DFT results

RPBE//r²SCAN+rVV10 predicts that the reaction O-Si(SiCl3)Cl2* + NH3 → O-Si(SiCl3)Cl(NH2)* + HCl (co-reactant's ligand exchange; following O-H* + Si2Cl6 → O-Si(SiCl3)Cl2* + HCl; the grafted Si is bonded to one O of the surface; SiCl3 = trichlorosilyl) on α-cristobalite SiO2(101) with single silanols (one OH per surface Si) at 4.9 per nm² (1.63 nm² supercell) (remark: not checked against measurements) has an adsorption energy before reaction (negative if bound) of -0.31 eV, an energy change on going from the separated reactants to the separated products of 0.19 eV, an energy of the adsorbed products relative to the separated reactants, before desorption of 0.07 eV and an energy required to desorb the gaseous product of 0.11 eV. HSE06-D3(BJ)//r²SCAN+rVV10 gives the etch step Br2(g) → Br (held as an anion, near the surface but with no covalent bond to it) + Br (on its neighbour Si and the site's own Si), with the surface's Si-Si (the named bond) parted (the first reaction of Br2 near the Si-Si back bond of (*Si)2SiBr2; once the site has reacted with 1 Br2) on Si(100)(2×1)-Br, one Br atop each dimer atom (1.18 nm² supercell) (remark: not checked against measurements; includes the strain of a crowded layer; one ligand starts as a bridge to another atom) an adsorption energy before reaction (negative if bound) of -0.36 eV and a reaction energy from the separated reactants to the product of 0.88 eV. RPBE//r²SCAN+rVV10 predicts that the reaction BH3(g) → BH2* + H* (dissociative adsorption; BH2 goes to the Ge atom and H to the Si atom) at two bonded surface atoms (bare Si and bare Ge) on Si(110) with H termination away from the reaction site (1.25 nm² supercell) (remark: not checked against measurements) has an adsorption energy before reaction (negative if bound) of -1.03 eV and a reaction energy relative to the separated reactants of -1.23 eV. ωB97M-V//r²SCAN+rVV10 predicts that the reaction O-H* + Si(nPr)Cl3 → O-Si(nPr)Cl2* + HCl (first ligand exchange) on hydroxylated monoclinic HfO2(-111) with 2.3 terminal and 2.3 bridging OH/nm² (1.31 nm² supercell) (remark: not checked against measurements; that state lies past the path's highest saddle) has an adsorption energy before reaction (negative if bound) of -1.51 eV. rev-vdW-DF2//r²SCAN+rVV10 gives the etch step (*N)2ZrF2 + H2O(g) → (*N)ZrF2(OH) + *NH (H2O breaking the Zr-N back bond; once the site has reacted with 1 HF; Zr in place of the reacting Si atom; the site also has a dative bond to *NH; the site also has a dative bond to *NH2) on NH2/NH-terminated β-Si3N4(0001) (6.0 NH2/nm², 6.0 NH/nm²) (cell area 1.50 nm²) (remark: not checked against measurements) a reactant adsorption energy (negative if bound) of -0.58 eV and a reaction energy from separated reactants to product of -0.63 eV. rev-vdW-DF2//r²SCAN+rVV10 predicts that the etch step HCl(g) → Cl (on 3 Ru) + H (on 3 Ru) (HCl breaking its H-Cl bond) on bare ruthenium (0001) facet (1.01 nm² supercell) (remark: not checked against measurements) has an adsorption energy before reaction (negative if bound) of -0.35 eV and a reaction energy from the separated reactants to the product of -2.24 eV. rev-vdW-DF2//r²SCAN+rVV10 gives the reaction MoO2Cl2 → MoO2Cl* + Cl* (dissociative adsorption) on bare monoclinic ZrO2(-111) (1.33 nm² cell) (remark: not checked against measurements) an adsorption energy before reaction (negative if bound) of -2.47 eV, a reaction energy relative to the separated reactants of -2.50 eV and a product energy referenced to the separated reactants, at the energetically preferred site found of -2.67 eV. r²SCAN+rVV10 predicts that the reaction SiH2Cl2(g) + H* → SiH2Cl* + HCl(g) (exchange with a surface group; the two bonds swap partners) at a surface Si atom at a step's edge on bilayer-stepped 4H-SiC(000-1):H surface (2.62 nm² supercell) (remark: not checked against measurements) has an adsorption energy before reaction (negative if bound) of -0.35 eV, an energy change on going from the separated reactants to the separated products of 0.92 eV, an energy of the adsorbed products relative to the separated reactants, before desorption of 0.70 eV and an energy required to desorb the gaseous product of 0.22 eV. HSE06-D3(BJ)//r²SCAN+rVV10 with a CCSD(T) cluster correction predicts that the reaction GeH4(g) → GeH3* + H* (dissociative adsorption) at two bonded surface atoms (bare Ge and bare Ge) on otherwise H-covered Ge(110) (1.36 nm² cell) (remark: not checked against measurements) has an adsorption energy before reaction (negative if bound) of -0.35 eV and a reaction energy relative to the separated reactants of -1.89 eV.